DFT results

Ca₂N₂Si (Cmce); DFT-r2SCAN; formation energy -1.2 eV/atom
AuRu2O3F6 (Cm); DFT-r2SCAN; electrons per atom (filled shells, F 2p) 5.5; band centre from the valence band top (filled shells, F 2p) -4.25 eV
Cr₃Si₂V₃ (R32); DFT-r2SCAN; nearest neighbours (V–Cr) 2.29 Å; nearest neighbours (Cr–Si) 2.55 Å
AuBrTe₂ (Cm); r²SCAN+rVV10; absorption of a small sphere in water (400 to 700 nm) 16 μm²/μm³; absorption of a small sphere in water (700 to 1350 nm) 2.4 μm²/μm³
Y6P2SeS3 (C2/m); DFT-r2SCAN; interband ε2 (3 eV) 2.9; interband ε2 (5 eV) 6.3
BiMnSn₂Te₅ (P2₁); r²SCAN+rVV10; formation energy -0.2 eV/atom
Pd₄ScY₃ (Pmmm); DFT-r2SCAN; interband ε2 (0.5 eV) 27; interband ε2 (0.75 eV) 8.4; interband ε2 (1 eV) 7.1; interband ε2 (1.25 eV) 14; interband ε2 (1.5 eV) 14; interband ε2 (2 eV) 7.1
Mg5InSn3 (P63/mcm); DFT-r2SCAN; electrons per atom (filled shells, Sn 5p) 3.7; band centre from the Fermi level (filled shells, Sn 5p) -2.66 eV
Ge₃Ta₂Zr₃ (P6₃/mcm); DFT-r2SCAN; field gradient Vzz (Zr) -4.95 ×10²¹ V/m²; field gradient's asymmetry (Zr) 0.25; quadrupole coupling size (Zr) 21.1 MHz; highest NQR line (Zr) 6.24 MHz; field gradient Vzz (Ta) -16.6 ×10²¹ V/m²; field gradient's asymmetry (Ta) 0.00
molybdenum dioxide (MoO₂) (Fm-3m); r²SCAN+U; formation energy -2.1 eV/atom [experimental value: MoO2 (P21/c): formation enthalpy -588.9 kJ/mol (298 K)]
C10H30N4NiO6 (P-1); r²SCAN+rVV10 shifted to the HSE06 gap; refractive index at long wavelengths 1.57; electronic permittivity 2.46; refractive index at 589 nm 1.58; birefringence at long wavelengths 0.076; birefringence at 589 nm 0.080; Abbe number 63
Al₆Au₁₂Ba (R-3m); DFT-r2SCAN; volume 19 Å³/atom
GaTi4N2S (P-6m2); DFT-r2SCAN; reflectance (450 nm) 47 %; reflectance (550 nm) 56 %; reflectance (633 nm) 55 %; reflectance (650 nm) 55 %
N₆Sc₂TaZr₃ (C2/m); DFT-r2SCAN; daylight through a 10 nm film 69 %; width of hyperbolic range 0.00 eV; mean interband ε2 from 800 to 2500 nm 43
AlNb₄Ti (P2₁/m); DFT-r2SCAN; colour CIELAB (L*) 81; colour CIELAB (a*) 3; colour CIELAB (b*) 7; colour CIELAB (C*) 7
In₄IrSr (Pmma); DFT-r2SCAN; bulk modulus 66 GPa
CaMg₁₄Zr (P4/mmm); DFT-r2SCAN; colour CIELAB (L*) 89; colour CIELAB (a*) 2; colour CIELAB (b*) -2; colour CIELAB (C*) 2
ordered Hf₂.₅Zr₂.₅Sb₃ (Amm2); DFT-r2SCAN; calculated band gap 0.0 eV
BaIn2CrF8 (P-1); r²SCAN+U; volume 16 Å³/atom
Ag₄AlS₈Y₃ (C2/m); r²SCAN+rVV10; formation energy -1.3 eV/atom
CoGa (P2₁); DFT-r2SCAN; magnetic moment 0.0 μB/atom
FeGeTa₄ (P4/mcc); DFT-r2SCAN; states at the Fermi level per eV per atom of its element (Ta 5d) 0.61; states at the Fermi level per eV per atom of its element (Fe 3d) 0.63; states at the Fermi level per eV per atom of its element (Ge 4s) 0.014; states at the Fermi level per eV per atom of its element (Ge 4p) 0.058
LaMgAuTe3 (P21/m); r²SCAN+rVV10; volume 29 Å³/atom
CsAgO (I4/mmm); r²SCAN+rVV10; field gradient Vzz (Cs) -10.6 ×10²¹ V/m²; field gradient's asymmetry (Cs) 0.87; quadrupole coupling size (Cs) 0.882 MHz; highest NQR line (Cs) 0.174 MHz; field gradient Vzz (Ag) -23.4 ×10²¹ V/m²; field gradient's asymmetry (Ag) 0.15
C6H10Cu2N20 (P21/c); r²SCAN+rVV10 shifted to the HSE06 gap; refractive index at long wavelengths 1.87; electronic permittivity 3.48; refractive index at 589 nm 1.96; birefringence at long wavelengths 0.432; birefringence at 589 nm 0.506; onset of direct absorption at 1 per μm 2.66 eV
Ba2Ca3Al5Sn (P-6m2); DFT-r2SCAN; interband ε2 (0.5 eV) 19; interband ε2 (0.75 eV) 34; interband ε2 (1 eV) 41; interband ε2 (1.25 eV) 32; interband ε2 (1.5 eV) 26; interband ε2 (2 eV) 18
O₅PaRb₅ (C2/c); r²SCAN with spin–orbit coupling; valence spin splitting 0.00 meV; valence spin splitting coefficient α 0.00 eV Å; conduction spin splitting 0.00 meV; conduction spin splitting coefficient α 0.00 eV Å
CaLa₂Te₄ (I-42d); r²SCAN+rVV10 shifted to the HSE06 gap; calculated onset above band gap 0.23 eV; onset of direct absorption at 10 per μm 2.44 eV; direct absorption at 589 nm 1.4 per μm; efficiency of an ideal solar cell 0.5 μm thick by direct absorption 19.7 %
Ga₃Ir₄Mg (R-3m); DFT-r2SCAN; states at the Fermi level per eV per atom of its element (Ir 5d) 0.18; states at the Fermi level per eV per atom of its element (Ga 4s) 0.009; states at the Fermi level per eV per atom of its element (Ga 4p) 0.071
Br₆KNpTl₂ (P2₁/c); r²SCAN+rVV10 shifted to the HSE06 gap; refractive index at 589 nm (at 7° from c) 1.88; refractive index at 589 nm (nearly perpendicular to the bc plane) 1.90; refractive index at 589 nm (along b) 1.94
Bi6TeO12 (R-3); DFT-r2SCAN; elastic constant (C15) -6.9 GPa
AuInSc₂ (Fm-3m); DFT-r2SCAN; colour CIELAB (L*) 71; colour CIELAB (a*) -3; colour CIELAB (b*) 2; colour CIELAB (C*) 3